{"compound": "YbPt5", "space_group": "P6/mmm", "method": "PET-OMat-S (machine-learned potential)", "shear modulus (VRH average) [GPa]": 75.46, "polycrystalline Young's modulus (Hill) [GPa]": 199.7, "C11 [GPa]": 278.1, "C12 [GPa]": 144.8, "C13 [GPa]": 124.3, "C33 [GPa]": 353.1}
{"compound": "La₄PtO₈", "space_group": "Cmmm, no. 65", "method": "PBEsol", "remark": "without LO-TO splitting", "top zone-centre optical mode [cm^-1]": 677}
{"compound": "Cs2LiMnCl6", "space_group": "Fm-3m", "method": "TPSS", "volume per atom [Å^3/atom]": 26.5}
{"compound": "PbSn₂Te₃", "space_group": "Immm, no. 71", "method": "HSE06", "calculated energy band gap [eV]": 0.46}